r2SCAN meta-GGA run on Zr4PbC2 (#63) finished: volume = 17.6 Å^3/atom